Calculated properties

Formula; Symmetry; Case; Functional; Remark; Result
Al₂Ti; No. 65; 0.2 at.% Al excess, a < b; RPBE + transition-state theory with r2SCAN vibrations; "the same calculation in r2SCAN missed its lab check on diffusion in compounds; may not be converged with the cell's size; a lower path may exist"; "-d ln D/d(1/kBT) at 300 °C, D being the net-transport (not tracer) diffusivity of Al along b 2.72 eV; log10 of the mass-transport (non-tracer) diffusion coefficient of Al along the b axis in cm²/s at 100 °C -40.8; log10 of the mass-transport (non-tracer) diffusion coefficient of Al along the b axis in cm²/s at 300 °C -28.0; log10 of the mass-transport (non-tracer) diffusion coefficient of Al along the b axis in cm²/s at 400 °C -24.4"
AuAl; No. 11; 0.2 at% Au above stoichiometry, axes chosen so that β = 92°; r2SCAN + transition-state theory with r2SCAN vibrations; "this method missed its lab check on diffusion in compounds; a lower path may exist"; "Arrhenius activation energy at 300 °C of the net-transport (not tracer) diffusivity of Al (across (001)) 1.12 eV; log10 of the net-transport (not tracer) diffusivity of Al in cm²/s at 100 °C (across (001)) -17.6; log10 of the net-transport (not tracer) diffusivity of Al in cm²/s at 300 °C (across (001)) -12.3; log10 of the net-transport (not tracer) diffusivity of Al in cm²/s at 400 °C (across (001)) -10.8; net-transport D0 of Al normal to (001) 0.004 cm²/s; activation volume of the net-transport (not tracer) diffusivity of Al (across (001)) 0.78 atomic volumes"
Al3Nb; I4/mmm; stoichiometric crystal, D022 structure; RPBE + transition-state theory with r2SCAN vibrations; "the same calculation in r2SCAN missed its lab check on diffusion in compounds; leaves out a mechanism that could be faster; a lower path may exist"; "Arrhenius activation energy of the c-axis mass-transport diffusion coefficient of Al (not the tracer coefficient) at 300 °C 2.92 eV; base-10 logarithm of the net-transport diffusion coefficient of aluminum along [001], as distinct from its tracer value, in cm²/s at 100 °C -40.2; base-10 logarithm of the net-transport diffusion coefficient of aluminum along [001], as distinct from its tracer value, in cm²/s at 300 °C -26.4; base-10 logarithm of the net-transport diffusion coefficient of aluminum along [001], as distinct from its tracer value, in cm²/s at 400 °C -22.6"
Pd2Al3; P-3m1; 0.2 at.% excess Al; r2SCAN + transition-state theory with r2SCAN vibrations; "this method missed its lab check on diffusion in compounds; a lower path may exist"; "Arrhenius activation energy of the c-axis mass-transport diffusion coefficient of Al (not the tracer coefficient) at 300 °C 0.96 eV; base-10 logarithm of the net-transport diffusion coefficient of aluminum along [001], as distinct from its tracer value, in cm²/s at 100 °C -15.3; base-10 logarithm of the net-transport diffusion coefficient of aluminum along [001], as distinct from its tracer value, in cm²/s at 300 °C -10.8; base-10 logarithm of the net-transport diffusion coefficient of aluminum along [001], as distinct from its tracer value, in cm²/s at 400 °C -9.5; D0 of Al for net transport (not tracer), ∥ c 0.005 cm²/s; ΔV* for Al diffusion ∥ c (net transport, not tracer) -0.58 atomic volumes"
Al₅Mo; No. 167; Al-rich by 0.2 at.%; r2SCAN + transition-state theory with r2SCAN vibrations; "this method missed its lab check on diffusion in compounds; a lower path may exist"; "Arrhenius activation energy of the c-axis mass-transport diffusion coefficient of Al (not the tracer coefficient) at 300 °C 1.84 eV; base-10 logarithm of the net-transport diffusion coefficient of aluminum along [001], as distinct from its tracer value, in cm²/s at 100 °C -26.1; base-10 logarithm of the net-transport diffusion coefficient of aluminum along [001], as distinct from its tracer value, in cm²/s at 300 °C -17.4; base-10 logarithm of the net-transport diffusion coefficient of aluminum along [001], as distinct from its tracer value, in cm²/s at 400 °C -15.0; D0 of Al for net transport (not tracer), ∥ c 0.05 cm²/s; ΔV* for Al diffusion ∥ c (net transport, not tracer) 0.97 atomic volumes"
Al₈Mo₃; No. 12; stoichiometric compound, cell setting with β = 101°; RPBE + transition-state theory with r2SCAN vibrations; "the same calculation in r2SCAN missed its lab check on diffusion in compounds; a lower path may exist"; "Arrhenius activation energy of the c-axis mass-transport diffusion coefficient of Al (not the tracer coefficient) at 300 °C 2.94 eV; base-10 logarithm of the net-transport diffusion coefficient of aluminum along [001], as distinct from its tracer value, in cm²/s at 100 °C -41.9; base-10 logarithm of the net-transport diffusion coefficient of aluminum along [001], as distinct from its tracer value, in cm²/s at 300 °C -28.0; base-10 logarithm of the net-transport diffusion coefficient of aluminum along [001], as distinct from its tracer value, in cm²/s at 400 °C -24.2"
ZrAl; No. 63; Al-rich by 0.2 at.%; RPBE + transition-state theory with r2SCAN vibrations; "the same calculation in r2SCAN missed its lab check on diffusion in compounds; a lower path may exist"; "-d ln D/d(1/kBT) at 300 °C, D being the net-transport (not tracer) diffusivity of Al along b 3.42 eV; log10 of the mass-transport (non-tracer) diffusion coefficient of Al along the b axis in cm²/s at 100 °C -47.0; log10 of the mass-transport (non-tracer) diffusion coefficient of Al along the b axis in cm²/s at 300 °C -30.9; log10 of the mass-transport (non-tracer) diffusion coefficient of Al along the b axis in cm²/s at 400 °C -26.4"
HfAl; No. 63; Hf-rich by 0.2 at.%; PBEsol + transition-state theory with r2SCAN vibrations; "the same calculation in r2SCAN missed its lab check on diffusion in compounds; a lower path may exist"; "Arrhenius activation energy of the c-axis mass-transport diffusion coefficient of Al (not the tracer coefficient) at 300 °C 2.39 eV; base-10 logarithm of the net-transport diffusion coefficient of aluminum along [001], as distinct from its tracer value, in cm²/s at 100 °C -35.4; base-10 logarithm of the net-transport diffusion coefficient of aluminum along [001], as distinct from its tracer value, in cm²/s at 300 °C -24.5; base-10 logarithm of the net-transport diffusion coefficient of aluminum along [001], as distinct from its tracer value, in cm²/s at 400 °C -21.3"